Simulation summary

formula & symmetry & system & theory & remark & result \\
\hline
β-Y$_{2}$Si$_{2}$O$_{7}$ & - & biaxially strained by -1% in the (001) plane & MACE-MPA-0 (machine-learned potential) & - & strain-induced change in total energy 1.587 meV atom⁻¹; avg. in-plane stress (+ = tension) -1.901 GPa \\
Cs$_{2}$Y$_{2}$S$_{3}$Te & P3m1, #156 & biaxially strained by -3% in the (0001) plane & MACE-MPA-0 (machine-learned potential) & - & strain-induced change in total energy 13.95 meV atom⁻¹; avg. in-plane stress (+ = tension) -2.436 GPa \\
coesite (SiO2) & C2/c & +2.4% biaxial strain in the (100) plane & BKS (force field) & - & strain-induced change in total energy 9.207 meV atom⁻¹; avg. in-plane stress (+ = tension) 5.248 GPa \\
Ba$_{2}$HgO$_{2}$Br$_{2}$ & C2/m, #12 & +1.2% axial strain in the [001] direction & r²SCAN+D4 & - & strain-induced change in total energy 0.523 meV atom⁻¹; axial stress under uniaxial loading (tensile positive) 0.523 GPa \\
Hf$_{3}$PtSe$_{8}$ & P$\bar{3}$m1, #164 & biaxially strained by -0.8% in the (0001) plane & r²SCAN+D3(BJ) & - & strain-induced change in total energy 1.557 meV atom⁻¹; avg. in-plane stress (+ = tension) -1.294 GPa \\
Nb$_{5}$In & P4/mmm, #123 & biaxially strained by +3.6% in the (001) plane & PET-OMat-S (machine-learned potential) & - & strain-induced change in total energy 29.66 meV atom⁻¹; avg. in-plane stress (+ = tension) 6.625 GPa \\
HfZr$_{2}$SiC$_{4}$ & P3m1, #156 & biaxially strained by +1.5% in the (11$\bar{2}$0) plane & SevenNet-l3i5+D3(BJ) (machine-learned potential) & - & strain-induced change in total energy 4.581 meV atom⁻¹; avg. in-plane stress (+ = tension) 3.387 GPa \\
InAuNiSn & P3m1, #156 & biaxially strained by -0.75% in the (11$\bar{2}$0) plane & PBEsol & doubtful & strain-induced change in total energy 0.895 meV atom⁻¹ \\
stannite Cu$_{2}$ZnGeSe$_{4}$ & - & biaxially strained by +2% in the (001) plane, cell otherwise fixed & MACE-MPA-0 (machine-learned potential) & - & strain-induced change in total energy 6.829 meV atom⁻¹; avg. in-plane stress (+ = tension) 2.314 GPa \\
tetragonal GeO$_{2}$ & - & -1% axial strain in the [110] direction & PBEsol & - & strain-induced change in total energy 1.408 meV atom⁻¹; axial stress under uniaxial loading (tensile positive) -4.318 GPa \\
Mn2Co3Al & Cmmm & +0.75% biaxial strain in the (100) plane & MACE-MPA-0 (machine-learned potential) & - & strain-induced change in total energy 1.365 meV atom⁻¹; avg. in-plane stress (+ = tension) 2.440 GPa \\
KAlSiO$_{4}$ & I$\bar{4}$, #82 & biaxially strained by +2.4% in the (110) plane & MACE-MPA-0 (machine-learned potential) & - & strain-induced change in total energy 5.804 meV atom⁻¹; avg. in-plane stress (+ = tension) 2.392 GPa \\
MgCdZnO$_{3}$ & P3m1, #156 & +1.5% axial strain in the [1$\bar{1}$00] direction & PBEsol & - & strain-induced change in total energy 0.713 meV atom⁻¹; axial stress under uniaxial loading (tensile positive) 1.326 GPa \\
La5Ag & P4/mmm & +3% biaxial strain in the (110) plane, other dimensions held & PET-OMat-S (machine-learned potential) & - & strain-induced change in total energy 10.93 meV atom⁻¹; avg. in-plane stress (+ = tension) 1.620 GPa \\
CsAcTeSe & R3m, #160 & ε = +1% along [11$\bar{2}$0], all other strain components zero & PBEsol & - & strain-induced change in total energy 0.600 meV atom⁻¹; axial stress under uniaxial loading (tensile positive) 0.469 GPa \\
Ge$_{2}$SSe$_{3}$ & Cm, #8 & biaxially strained by -1.2% in the (001) plane & SevenNet-l3i5+D3(BJ) (machine-learned potential) & doubtful: it relaxed to a cell whose proportions differ from the given one's by over 8% & strain-induced change in total energy 1.491 meV atom⁻¹; avg. in-plane stress (+ = tension) -0.760 GPa \\
InGa$_{2}$Al$_{2}$As$_{5}$ & I$\bar{4}$m2, #119 & +1.5% axial strain in the [110] direction & GFN1-xTB (tight binding) & - & strain-induced change in total energy 0.829 meV atom⁻¹; axial stress under uniaxial loading (tensile positive) 0.778 GPa \\
Ba$_{4}$PI$_{4}$Br & C2/m, #12 & biaxially strained by -1.6% in the (100) plane & PET-OMat-S (machine-learned potential) & - & strain-induced change in total energy 2.693 meV atom⁻¹; avg. in-plane stress (+ = tension) -0.588 GPa \\
SrW$_{2}$O$_{6}$ & C2/m, #12 & biaxially strained by -0.5% in the (001) plane & PBEsol & - & strain-induced change in total energy 0.675 meV atom⁻¹; avg. in-plane stress (+ = tension) -1.508 GPa \\
rock salt ZnO & - & ε = +1% along [001], all other strain components zero & rigid-ion Morse (force field) & - & strain-induced change in total energy 0.871 meV atom⁻¹; axial stress under uniaxial loading (tensile positive) 2.998 GPa \\
high-temperature hexagonal BaAl$_{2}$O$_{4}$ & - & under +3.6% shear between [1$\bar{1}$00] and [0001] & r²SCAN+D3(BJ)-ATM & - & strain-induced change in total energy 1.993 meV atom⁻¹; shearing stress 1.220 GPa \\
MgCu$_{2}$GeTe$_{4}$ & I$\bar{4}$2m, #121 & biaxially strained by +1.5% in the (001) plane & PBEsol & - & strain-induced change in total energy 2.220 meV atom⁻¹; avg. in-plane stress (+ = tension) 0.838 GPa \\
Li$_{3}$Cl$_{2}$At & Imm2, #44 & biaxially strained by +2.4% in the (001) plane, cell otherwise fixed & r2SCAN & - & strain-induced change in total energy 4.115 meV atom⁻¹; avg. in-plane stress (+ = tension) 1.041 GPa \\
Ta$_{5}$Rh & P4/mmm, #123 & biaxially strained by +2% in the (001) plane, cell otherwise fixed & PET-OMat-S (machine-learned potential) & - & strain-induced change in total energy 18.61 meV atom⁻¹; avg. in-plane stress (+ = tension) 8.187 GPa \\
MoPt2Au2 & P-3m1 & +2% uniaxial strain along [1-100], other dimensions held & EAM (force field) & - & strain-induced change in total energy 4.236 meV atom⁻¹; axial stress under uniaxial loading (tensile positive) 4.054 GPa \\
LiCa$_{2}$PSe & P4/mmm, #123 & biaxially strained by -4.5% in the (001) plane, cell otherwise fixed & PET-OMat-S (machine-learned potential) & - & strain-induced change in total energy 45.73 meV atom⁻¹; avg. in-plane stress (+ = tension) -6.842 GPa \\
AgZnPO$_{4}$ & I$\bar{4}$, #82 & biaxially strained by +1.6% in the (001) plane & MS0 & - & strain-induced change in total energy 1.438 meV atom⁻¹; avg. in-plane stress (+ = tension) 1.065 GPa \\
SrAgSCl & P4/nmm & +1.2% uniaxial strain along [001] & r²SCAN+D3(BJ)-ATM & - & strain-induced change in total energy 0.434 meV atom⁻¹; axial stress under uniaxial loading (tensile positive) 0.513 GPa \\
B1 YN & - & -1.5% axial strain in the [001] direction & optB88-vdW & - & strain-induced change in total energy 3.387 meV atom⁻¹; axial stress under uniaxial loading (tensile positive) -4.929 GPa \\
Ag$_{2}$GeS$_{3}$ & Cc, #9 & biaxially strained by -0.5% in the (010) plane & PBEsol & - & strain-induced change in total energy 0.289 meV atom⁻¹; avg. in-plane stress (+ = tension) -0.430 GPa \\
Mn & R$\bar{3}$m, #166 & biaxially strained by +1% in the (0001) plane & PET-OMAD-S (machine-learned potential) & - & strain-induced change in total energy 3.527 meV atom⁻¹; avg. in-plane stress (+ = tension) 5.145 GPa \\
cubic Hf$_{3}$N$_{4}$ & I$\bar{4}$3d, #220 & +3% axial strain in the [110] direction & PBEsol & - & strain-induced change in total energy 9.122 meV atom⁻¹; axial stress under uniaxial loading (tensile positive) 8.439 GPa \\